DFT results

compound & space group & system & functional & ΔV/V [%] \\
\hline
orthorhombic InCo2ZrSc & Cmmm & under 5 GPa & LDA & -3.279 \\